ωB97X-D3(BJ) run on gaseous Co(CO)2(NO)(CNMe)⁺, doublet, cation of: dicarbonyl(methyl isocyanide)(nitrosyl)cobalt finished: largest C–Co–N bond angle = 137 °